First-principles data

[HISS+SOC] AlZn2V (space group P4/mmm, #123): frequency of the lowest Γ-point optical mode (negative values denote imaginary frequencies) = 167.7 cm⁻¹
[DFT-PBEsol] Ti2Cr (space group Cmcm), -1% biaxial strain in the (001) plane: frequency of the lowest Γ-point optical mode (negative values denote imaginary frequencies) = 114.5 cm⁻¹
[DFT-PBEsol] NbBa2LiO6 (space group Fm-3m, #225): frequency of the lowest Γ-point optical mode (negative values denote imaginary frequencies) = 107.0 cm⁻¹
[SevenNet-l3i5 (machine-learned potential)] CoNbGe (space group P6_3mc, #186): frequency of the lowest Γ-point optical mode (negative values denote imaginary frequencies) = 115.8 cm⁻¹
[DFT-HSE06] WC-type niobium nitride, -3% uniaxial strain along [11-20], other dimensions held: frequency of the lowest Γ-point optical mode (negative values denote imaginary frequencies) = 559.3 cm⁻¹
[DFT-r2SCAN] Cd7MgSSe7 (space group P3m1, #156), -1.5% biaxial strain in the (0001) plane, other dimensions held: frequency of the lowest Γ-point optical mode (negative values denote imaginary frequencies) = 16.67 cm⁻¹
[DFT-PBEsol] Ni2FeMgC (space group P4/mmm, #123), -1.5% uniaxial strain along [100], other dimensions held: frequency of the lowest Γ-point optical mode (negative values denote imaginary frequencies) = 107.0 cm⁻¹
[DFT-r2SCAN] Al2SnFe3 (space group P4/mmm, #123) (remark: doubtful: it relaxed to a cell whose proportions differ from the given one's by over 8%): frequency of the lowest Γ-point optical mode (negative values denote imaginary frequencies) = 89.02 cm⁻¹
[DFT-PBEsol] AlGa3InN5 (space group R3m, #160): frequency of the lowest Γ-point optical mode (negative values denote imaginary frequencies) = 66.96 cm⁻¹
[rVV10] FeC2N2S2 (space group C2/m, #12) (remark: not the ground state): frequency of the lowest Γ-point optical mode (negative values denote imaginary frequencies) = 116.0 cm⁻¹
[DFT-PBEsol] Rh6Lu2YCa3 (space group Cmmm, #65): frequency of the lowest Γ-point optical mode (negative values denote imaginary frequencies) = 79.55 cm⁻¹
[DFT-HSE06] CdCa4SrS6 (space group C2/m, #12): frequency of the lowest Γ-point optical mode (negative values denote imaginary frequencies) = 59.87 cm⁻¹
[DFT-HSE06] ThNF (thorium nitride fluoride) (space group R-3m, #166): frequency of the lowest Γ-point optical mode (negative values denote imaginary frequencies) = 100.5 cm⁻¹
[DFT-r2SCAN] Bi3Zn4Ba2P (space group C222, #21), +3% biaxial strain in the (001) plane, other dimensions held: frequency of the lowest Γ-point optical mode (negative values denote imaginary frequencies) = 32.69 cm⁻¹
[DFT-PBEsol] Ga3AlSc4 (space group Cm, #8): frequency of the lowest Γ-point optical mode (negative values denote imaginary frequencies) = 25.06 cm⁻¹
[DFT-PBEsol] Mo6TiHf (space group Cmmm, #65): frequency of the lowest Γ-point optical mode (negative values denote imaginary frequencies) = 145.9 cm⁻¹, electron-phonon coupling constant λ = 0.359, electron MFP at 300 K = 10.02 nm
[MACE-MPA-0 (machine-learned potential)] ε-dititanium nitride: frequency of the lowest Γ-point optical mode (negative values denote imaginary frequencies) = 99.24 cm⁻¹
[DFT-PBEsol] TiCu3 (space group Pmmn), -1.5% uniaxial strain along [100], other dimensions held: frequency of the lowest Γ-point optical mode (negative values denote imaginary frequencies) = 121.8 cm⁻¹
[DFT-PBEsol] MgZn2O3 (space group I4/mmm), +0.8% biaxial strain in the (001) plane: frequency of the lowest Γ-point optical mode (negative values denote imaginary frequencies) = 123.2 cm⁻¹, average κL at 300 K = 11.17 W m-1 K-1, lattice thermal conductivity perpendicular to the c axis at 300 K = 12.18 W m-1 K-1, mean phonon thermal conductivity κph at 300 K, excluding phonon-isotope scattering = 11.30 W m-1 K-1
[HISS] CuLaO (space group P4/nmm, #129), on the lattice of LaAuO: frequency of the lowest Γ-point optical mode (negative values denote imaginary frequencies) = -36.27 cm⁻¹
[DFT-PBEsol] Zr3N4 (zirconium(IV) nitride) (space group R-3m, #166), -1.6% biaxial strain in the (0001) plane: frequency of the lowest Γ-point optical mode (negative values denote imaginary frequencies) = 93.66 cm⁻¹, average κL at 300 K = 11.99 W m-1 K-1, lattice thermal conductivity perpendicular to the c axis at 300 K = 13.44 W m-1 K-1, phonon thermal conductivity along the c-axis at 300 K = 9.082 W m-1 K-1, mean phonon thermal conductivity κph at 300 K, excluding phonon-isotope scattering = 12.22 W m-1 K-1
[DFT-PBEsol] AgYO2 (space group P6_3/mmc, #194): frequency of the lowest Γ-point optical mode (negative values denote imaginary frequencies) = 30.24 cm⁻¹, direction-averaged optical dielectric constant = 5.112, directionally averaged long-wavelength refractive index = 2.261, signed birefringence (nε − nω) = -0.085
[DFT-r2SCAN] Heusler SnPd2Ti (space group Fm-3m, #225): frequency of the lowest Γ-point optical mode (negative values denote imaginary frequencies) = 88.03 cm⁻¹
[DFT-PBEsol] Au4Pt (space group I4/m, #87), +1.5% biaxial strain in the (100) plane: frequency of the lowest Γ-point optical mode (negative values denote imaginary frequencies) = 82.11 cm⁻¹
[PET-OMAD-S (machine-learned potential)] Rb2SrMgSb2 (space group P-4m2): frequency of the lowest Γ-point optical mode (negative values denote imaginary frequencies) = 52.50 cm⁻¹, average κL at 300 K = 0.734 W m-1 K-1, lattice thermal conductivity perpendicular to the c axis at 300 K = 0.797 W m-1 K-1, phonon thermal conductivity along the c-axis at 300 K = 0.609 W m-1 K-1, mean phonon thermal conductivity κph at 300 K, excluding phonon-isotope scattering = 0.736 W m-1 K-1
[DFT-PBEsol] TiSiC2 (space group P-4m2, #115), +2.4% uniaxial strain along [100]: frequency of the lowest Γ-point optical mode (negative values denote imaginary frequencies) = 256.3 cm⁻¹, average κL at 300 K = 81.90 W m-1 K-1, lattice thermal conductivity perpendicular to the c axis at 300 K = 97.38 W m-1 K-1, phonon thermal conductivity along the c-axis at 300 K = 50.93 W m-1 K-1, mean phonon thermal conductivity κph at 300 K, excluding phonon-isotope scattering = 89.15 W m-1 K-1
[DFT-r2SCAN] chalcopyrite copper gallium diselenide (space group I-42d, #122): frequency of the lowest Γ-point optical mode (negative values denote imaginary frequencies) = 65.49 cm⁻¹
[r2SCAN+D3(BJ)] Zr2SnS5Se (space group P3m1), at 2 GPa: frequency of the lowest Γ-point optical mode (negative values denote imaginary frequencies) = 30.91 cm⁻¹
[DFT-HSE06] Al4Co3Ru (space group P4/mmm, #123): frequency of the lowest Γ-point optical mode (negative values denote imaginary frequencies) = 122.7 cm⁻¹
[DFT-r2SCAN] Hg2Zn3BeS5Se (space group Cm, #8): frequency of the lowest Γ-point optical mode (negative values denote imaginary frequencies) = 15.79 cm⁻¹
[DFT-PBEsol] ScVO4 (space group P2/c), at 3 GPa: frequency of the lowest Γ-point optical mode (negative values denote imaginary frequencies) = 124.0 cm⁻¹, direction-averaged optical dielectric constant = 6.768, directionally averaged long-wavelength refractive index = 2.601
[DFT-r2SCAN] Al8NP7 (space group P-4m2, #115): frequency of the lowest Γ-point optical mode (negative values denote imaginary frequencies) = 133.1 cm⁻¹, average κL at 300 K = 52.87 W m-1 K-1, lattice thermal conductivity perpendicular to the c axis at 300 K = 53.16 W m-1 K-1, phonon thermal conductivity along the c-axis at 300 K = 52.27 W m-1 K-1, mean phonon thermal conductivity κph at 300 K, excluding phonon-isotope scattering = 52.87 W m-1 K-1